Simulation summary

When Al substituting for Ti at the Σ5 (310)[001] symmetric tilt grain boundary in rock-salt TiN (substituting for Ti 1.1 Å from the boundary plane, one solute atom per 0.57 nm²) is calculated with r2SCAN meta-GGA (remark: not checked against measurements), the E_seg relative to a substitutional site in bulk TiN (negative if bound) is 0.08 eV.